Computed values

With r²SCAN+rVV10, we obtain for SnSe2(0001) (P-3m1) on a Ba3V2O8(0001) (R-3m) substrate a work of separation of 0.260 J/m², a shortest distance across of 3.46 Å and an interface dipole of 0.743 eV.